DFT results

Crystal & Case & Theory & Remark & ΔE_f (vs. CH4(g), H2O(g), H2(g)) [eV] & Weakening of adsorption relative to the clean surface (positive if weaker) [eV] \\
\hline
CH3O adsorbed on Mo(110) with an Cl precoverage of 8.9 nm⁻² & lateral cell area: 1.12 nm² & RPBE//rev-vdW-DF2 & the same calculation in rev-vdW-DF2 missed its lab check on clean surfaces; the layer rearranges into a higher form than its reference, and a lower one may exist & 1.74 & 1.43 \\